With r²SCAN, we obtain for an O atom (bonded to 1 In, 1 Ga and 3 Zn; to 1 Ga and 3 Zn without the defect; 3.08 Å from the defect) at an O vacancy (charge +2; the missing O was bonded to 2 Ga and 1 Zn; nearest metals Ga at 1.7 Å, Zn at 1.9 Å, Ga at 1.9 Å, Zn at 3.3 Å and In at 3.3 Å) in amorphous mixed oxide of indium, gallium and zinc in the atomic proportions 1:1:2 (remark: not checked against measurements; a learned potential made the glass; the structure isn't a minimum in HSE06; includes a lasting rearrangement of the glass; without the cell's charged background, about 0.2 eV higher per unit of positive charge; with the core hole its sign may differ) an initial-state O 1s binding energy relative to the average for oxygen in the defect-free film of 0.34 eV and a ΔEB(O 1s, initial state) with respect to the same site in the defect-free cell of 0.42 eV.
With r²SCAN ΔSCF, we obtain for an O atom (neighbours Ga at 1.91 Å (which has 4 O), Zn at 2.08 Å (5 O), In at 2.16 Å (6 O), In at 2.16 Å (5 O)) in a-InGaZnO4 (low density, 5.24 g/cc) (no defects, quench #6) (remark: not checked against measurements; a learned potential made the glass) a ΔBE(O 1s) relative to the O mean in the defect-free film of 0.07 eV.
Calculations on interstitial H (H_i) in scandium trialuminide [Pm-3m] with RPBE + defect scattering theory (remark: not checked against measurements; another form has nearly the same energy) yield a dilute-limit defect resistivity per at.% of 2.20 μΩ cm per at.%.
Calculations on the gas-phase dissociation InMe2(CH2tBu)⁻ → InMe2⁻ + CH2tBu with ωB97M-V//ωB97X-D3(BJ) (remark: not checked against measurements) yield an energy of dissociation at 0 K of 1.70 eV.
Calculations on an isolated Xe⁰–Pt⁰ atom pair (lowest-lying state found, central collision (b = 0), energy in the centre-of-mass frame) with scalar-relativistic ωB97M-V (remark: not checked against measurements) yield a minimum internuclear distance at a collision energy of 300 eV of 1.031 Å, a minimum internuclear distance at a collision energy of 1000 eV of 0.773 Å and a minimum internuclear distance at a collision energy of 3000 eV of 0.569 Å.
Calculations on a C atom (in C2H7N, which has no bond to the surface; bonded to 3 H and N; one of 2 alike) of reacted Zr(NMe2)4 (split into C6H18N3Zr (on Hf and O) and C2H7N (with H from the slab, with no bond to the surface)) on OH-terminated m-HfO2(-111) (terminal OH: 2.3 nm⁻², bridging OH: 2.3 nm⁻²) (surface coverage 0.76 nm⁻²) with PBEsol ΔSCF on r²SCAN+rVV10 geometries (remark: not checked against measurements; other products may be lower) yield a binding-energy shift of the C 1s photoelectron peak relative to the C site bonded to 3 H and N in the gas-phase TDMAZ precursor of -0.24 eV.
Calculations on an O atom (bonded to 3 Al at 1.77 to 1.83 Å; 2.3 Å into the amorphous Al2O3 from the interface) in a stack of Al2O3-on-germanium system with (001) substrate orientation with HSE06 (remark: one small model of the interface) yield a ground-state intrinsic atomic orbital (IAO) charge on the oxygen atom of -0.93 e.
Calculations on SiMeCl3 adsorbed on bare Ir(111) (coverage 0.98 per nm², reacted: split into SiCH3Cl2 (on Ir) and Cl (on Ir), 1 Si-Cl bond opened) with rev-vdW-DF2 (remark: the same calculation in r2SCAN+rVV10 missed its lab check; other products may be lower) yield an E_ads for reactive adsorption from the gas phase (negative if exothermic) of -1.67 eV.
Calculations on a free-standing 0.4 nm thick (0001) film of Co [P63/mmc] (2 atomic layers, 300 K, current along [11-20]) with r²SCAN on rescaled PBEsol geometries (remark: not checked against measurements) yield a Sharvin conductance per unit width of 5.62 G₀/nm, a Sharvin conductance per unit cross section GSh/A of 1.09 ×10¹⁵ S/m², a ballistic conductance per unit area relative to bulk of 1.03, a σ/σ_bulk in the constant relaxation time approximation with τ = τ_bulk of 1.16 and a G↑/(G↑ + G↓) in the ballistic limit (↑ = majority spin) of 56 %.
With rev-vdW-DF2, we obtain for an adlayer of TiCp on Si-terminated C54-TiSi2(111) (in-plane cell area 1.82 nm²) (remark: not checked against measurements; the surface itself rearranges; a forced packing, past saturation; the program warned about an electronic state) a mean energy of formation per adsorbate from Ti(s), CH4(g) and H2(g) at 5.0 per nm² of 4.65 eV.
With r²SCAN, we obtain for tetragonal (P42/nmc) HfO2:Al,F with Al at a cation-site fraction of 12.5% and F at an anion-site fraction of 6.25% (fully relaxed, single Hf28Al4O60F4 SQS) (remark: not checked against measurements; the tetragonal cell is distorted, and is tetragonal only on average) a pseudocubic short-axis length of 5.014 Å, a bpc (apc ≤ bpc ≤ cpc) of 5.053 Å and a longest cell edge in the pseudocubic setting of 5.219 Å.
With B3LYP-D4/C-PCM, we obtain for the transition state in the aqueous cleavage of the Ga-P bond of GaCl2(H2O)-PH2 (a cluster model of GaP) by OH⁻ (3 further explicit waters, etchant at 1 mol/L, hydrolysis; at this point: Ga-O forms, Ga-P breaks and H transfer) a d(Ga–P) for the bond to the leaving group of 3.187 Å, an imaginary frequency magnitude of 156 cm-1, an interatomic distance r(Ga-O) for the developing bond of 1.960 Å and an angle between the incoming and leaving groups at the reaction center of 71 °.
With r²SCAN, we obtain for a Ga atom (bonded to 5 O; 3.91 Å from the defect) at an O vacancy holding one H (charge +1; as H on metal; the missing O was bonded to 3 Ga; nearest metals Ga at 1.8 Å, Ga at 2.0 Å, Ga at 2.3 Å, Zn at 3.2 Å and Ga at 3.3 Å) in amorphous Ga-Zn oxide (Ga:Zn = 2:1) (remark: not checked against measurements; a learned potential made the glass; without the cell's charged background, about 0.2 eV higher per unit of positive charge; with the core hole its sign may differ) an initial-state Ga 1s binding energy relative to the average for gallium in the defect-free film of 0.27 eV and a ΔEB(Ga 1s, initial state) with respect to the same site in the defect-free cell of 0.33 eV.
Calculations on the gas-phase reaction Co(iPr-amd)2 + HF → CoF(iPr-amd) + HiPr-amd (iPr-amd: N,N'-diisopropylacetamidinato) with transition-state theory on ωB97M-V//PBE0-D3(BJ) (remark: not checked against measurements; the saddle lies below the separated products; the reactants first form a complex; the barrier from the reactants' complex may be much higher) yield a log10(k′/s⁻¹), with k′ the pseudo-first-order rate constant at 100 Pa co-reactant and 200 °C of 6.3, a log10(k′/s⁻¹), with k′ the pseudo-first-order rate constant at 100 Pa co-reactant and 300 °C of 5.5 and a log10(k′/s⁻¹), with k′ the pseudo-first-order rate constant at 100 Pa co-reactant and 400 °C of 5.0.
With HSE06, we obtain for a Zr atom occupying an Al lattice site (ZrAl) in alpha-aluminum trifluoride [R-3c] a nearest-neighbour Zr–F distance, charge state +1 of 1.97 Å, a Δr(Zr) from the lattice site, q = +1 of 0.01 Å, a nearest-neighbour Zr–F distance, charge state 0 of 2.04 Å, a Δr(Zr) from the lattice site, q = 0 of 0.00 Å, a nearest-neighbour Zr–F distance, charge state -1 of 1.94 Å and a Δr(Zr) from the lattice site, q = -1 of 0.59 Å.
With HSE06 ΔSCF on r²SCAN geometries, we obtain for the O atom (of those within 4 Å) whose 1s level changes most at an O vacancy (charge +2) in amorphous indium zinc oxide with an atomic In:Zn ratio of 5:1 (remark: not checked against measurements; a learned potential made the glass; some sites aren't minima in HSE06; some sites include a lasting rearrangement of the glass) an O 1s binding energy shift scatter (1σ, 8 sites) of 0.33 eV.